Simulation summary

| compound | theory | activation barrier from the adsorbed reactant [eV] | energy of the transition state relative to the gas-phase reactant [eV] |
|---|---|---|---|
| elementary step CH₃OH* + * → CH₃* + OH* on Ru(0001) | RPBE//rev-vdW-DF2 | 1.82 | 1.70 |